the reaction Ta(CH3)3(NH)Cl2* → Ta(CH3)2(NH)Cl2* + CH3* on N-terminated ε-TaN(10-11) was studied in harmonic transition-state theory on optB88-vdW//rev-vdW-DF2 (remark: the same calculation in rev-vdW-DF2 missed its lab check on barriers), where its log₁₀ of the forward rate constant k_f (s⁻¹) at 200 °C equals 11.5, its log₁₀ of the forward rate constant k_f (s⁻¹) at 300 °C equals 11.7, its log₁₀ of the forward rate constant k_f (s⁻¹) at 400 °C equals 11.8 and its common logarithm of the rate constant of the back reaction in s⁻¹ per site, at 300 °C and unit coverages equals -5.2.
the reaction SiH2I2* → SiHI2* + H* on Si-terminated CoSi2(111) precovered with 9.0 Cl per nm² (1.12 nm² cell) was studied in harmonic transition-state theory on RPBE//rev-vdW-DF2 (remark: the surface itself rearranges; the layer rearranges into a higher form than its reference, and a lower one may exist; may include a further rebuilding of the surface; the reactant is unbound in this method, so this means little), where its log₁₀ of the forward rate constant k_f (s⁻¹) at 200 °C equals -20.3, its log₁₀ of the forward rate constant k_f (s⁻¹) at 300 °C equals -14.5 and its log₁₀ of the forward rate constant k_f (s⁻¹) at 400 °C equals -10.4.
the reaction Ni(acac)* + H* → Ni* + Hacac* on Al-terminated NiAl(100) (Hacac: acetylacetone (enol), acac: acetylacetonate) was studied in harmonic transition-state theory on RPBE//rev-vdW-DF2 (remark: the saddle is only one stage's, and another may be higher; DFT didn't follow the whole path; an earlier saddle may be higher), where its 200 °C forward rate constant per site at unit coverages, log10(k/s⁻¹) equals -7.6, its 300 °C forward rate constant per site at unit coverages, log10(k/s⁻¹) equals -4.1, its 400 °C forward rate constant per site at unit coverages, log10(k/s⁻¹) equals -1.6 and its common logarithm of the rate constant of the back reaction in s⁻¹ per site, at 300 °C and unit coverages equals 0.2.
the reaction Ti(N(CH3)2)4* + H* → Ti(N(CH3)2)3* + HN(CH3)2* on Si-terminated C54-TiSi2(111) precovered with 13.2 H per nm² (1.82 nm² cell) was studied in harmonic transition-state theory on optB88-vdW//rev-vdW-DF2 (remark: the same calculation in rev-vdW-DF2 missed its lab check on clean surfaces' barriers; the surface itself rearranges; the layer rearranges into a lower form than its reference; the layer has a lower arrangement that the search missed; the search may have missed a lower arrangement of the layer; may include a further rebuilding of the surface; may be too fast, as any rise to the separated fragments isn't counted), where its 200 °C forward rate constant per site at unit coverages, log10(k/s⁻¹) equals -8.3, its 300 °C forward rate constant per site at unit coverages, log10(k/s⁻¹) equals -4.6 and its 400 °C forward rate constant per site at unit coverages, log10(k/s⁻¹) equals -2.0.
Within harmonic transition-state theory on RPBE//rev-vdW-DF2, the reaction Rh(CH2CHCH2)2* + O* → Rh(CH2CHCH2)(CH2CHCH)* + OH* on Rh(100) is found to have a 200 °C forward rate constant per site at unit coverages, log10(k/s⁻¹) of 4.6, a 300 °C forward rate constant per site at unit coverages, log10(k/s⁻¹) of 6.0, a 400 °C forward rate constant per site at unit coverages, log10(k/s⁻¹) of 7.0 and a common logarithm of the rate constant of the back reaction in s⁻¹ per site, at 300 °C and unit coverages of 3.8.
Within harmonic transition-state theory on rev-vdW-DF2, the reaction Ir(C2H4)2(Cp)* + H* → Ir(C2H4)2* + CpH* on Ir(211) (remark: this method missed its lab check on barriers; an adsorbate's ring lies on the surface, and has nearly left its metal; a lower path, on which other bonds change too, may exist; the path's real top is probably higher; only an estimate, as no saddle converged) is found to have a 200 °C forward rate constant per site at unit coverages, log10(k/s⁻¹) of -8.0, a 300 °C forward rate constant per site at unit coverages, log10(k/s⁻¹) of -4.3 and a 400 °C forward rate constant per site at unit coverages, log10(k/s⁻¹) of -1.7.
Within harmonic transition-state theory on r²SCAN+rVV10//rev-vdW-DF2, *COH → *CO + *H over Pt(111) (remark: the same calculation in rev-vdW-DF2 missed its lab check on barriers) is found to have a log₁₀ of the forward rate constant k_f (s⁻¹) at 200 °C of 3.6, a log₁₀ of the forward rate constant k_f (s⁻¹) at 300 °C of 5.3, a log₁₀ of the forward rate constant k_f (s⁻¹) at 400 °C of 6.4 and a common logarithm of the rate constant of the back reaction in s⁻¹ per site, at 300 °C and unit coverages of -0.7.
Within harmonic transition-state theory on optB88-vdW//rev-vdW-DF2, the reaction Al(CH3)2* + MoO2I2* → Al(CH3)2I* + MoO2I* on Mo(111) (remark: the same calculation in rev-vdW-DF2 missed its lab check on barriers; a bond is so stretched that an adsorbate may be little more than its pieces; the barrier may be far too high, as the path may not begin at the reactant's lowest pose; the path's real top is probably higher; only an estimate, as no saddle converged) is found to have a 200 °C forward rate constant per site at unit coverages, log10(k/s⁻¹) of -4.1, a 300 °C forward rate constant per site at unit coverages, log10(k/s⁻¹) of -1.3 and a 400 °C forward rate constant per site at unit coverages, log10(k/s⁻¹) of 0.7.